| Compound | Space group | System | Method | Remark | Result |
|---|---|---|---|---|---|
| TaNbO5 | P21/m | -2.4% uniaxial strain along [010] | DFT (PBE) | - | volume 13.9 Å3/atom |
| SnSiGe2 | P-4m2 | -3% uniaxial strain along [100] | DFT-LDA | - | lowest optical-branch frequency at the BZ center (negative for an imaginary mode) 61.23 1/cm |
| TaTiCN | P4/mmm, tetragonal | - | DFT (PBE) | - | Debye temperature from elastic wave velocities 660.5 K |
| CoRu intermetallic | R$\bar{3}$m, rhombohedral | keeping the CoFe lattice | DFT (PBE) | - | electronic DOS in a window of about ±0.2 eV centered on the Fermi energy 1.138 states/eV per atom; Fermi-surface average of v$_{F}$ 4.774 10⁵ m/s; maximum atom-resolved spin moment 0.000 μ_B |
| Ga2Al2SiO8 | Cm | - | DFT-LDA | - | electron effective mass 0.37 mₑ |
| tungsten carbide W$_{6}$C$_{5}$ | C2/m, monoclinic | uniaxial [100] strain of +1.5% | SevenNet-0 (machine-learned potential) | - | volume 11.2 Å3/atom |
| vacancy-ordered double perovskite rubidium hexachlorotellurate(IV) | - | -3.6% biaxial strain parallel to (001), zero out-of-plane strain | DFT (PBE) | - | hole conductivity effective mass (directional harmonic mean) 1.784 mₑ; E(ε) − E(0) 7.978 meV atom⁻¹; ⟨σ$_{∥}$⟩ (tension positive) -1.072 GPa |
| MoSiC$_{2}$ | P3m1, trigonal | - | DFT (PBEsol) | - | density ρ 5.346 g cm⁻³; average nearest-neighbor distance 1.926 angstrom; lattice parameter a 3.095 angstrom; c-axis lattice parameter 5.542 angstrom; mean distance d$_{avg}$ of the 4 nearest atoms from the Mo site 2.038 angstrom |
| MgFeO2 | P4/mmm | - | DFT (PBE) | - | density ρ 4.531 g cm⁻³; average nearest-neighbor distance 2.010 angstrom; lattice parameter a 3.776 angstrom; c-axis lattice parameter 2.882 angstrom; mean distance d$_{avg}$ of the 8 nearest atoms from the Mg site 2.375 angstrom |
| spinel tritin tetranitride | Fd$\bar{3}$m, cubic | - | DFT (PBE) | doubtful: it includes the strain energy of another functional's geometry | formation energy per atom 0.18 eV per atom |
| Cd$_{3}$SbAs | Cmme, orthorhombic | under 4.5 GPa | DFT (PBEsol) | - | electronic DOS in a window of about ±0.2 eV centered on the Fermi energy 0.283 states/eV per atom |
| scandium bismuth aluminum oxide ScBiAl$_{2}$O$_{6}$ | R32, rhombohedral | - | DFT (PBE) | - | hole conductivity effective mass (directional harmonic mean) 1.225 mₑ |
| Ga$_{3}$NAs$_{2}$ | P3m1, trigonal | keeping the Ga$_{3}$NSb$_{2}$ lattice | DFT (PBEsol) | - | electronic DOS in a window of about ±0.2 eV centered on the Fermi energy 0.143 states/eV per atom |
| Zr3TiN2 | Imma | Ima2 order | PET-MAD-S 1.6 (machine-learned potential) | - | volume 15.2 Å3/atom |
| rutile tungsten(IV) oxide | P4$_{2}$/mnm, tetragonal | - | PET-OMAD-S (machine-learned potential) | - | C44 127.6 GPa; ν$_{H}$ 0.296 |
| magnesium zinc oxide Mg$_{5}$Zn$_{3}$O$_{8}$ | R3m, rhombohedral | +1% biaxial strain parallel to (0001), zero out-of-plane strain | rigid-ion Morse (force field) | - | E(ε) − E(0) 2.376 meV atom⁻¹; ⟨σ$_{∥}$⟩ (tension positive) 3.955 GPa |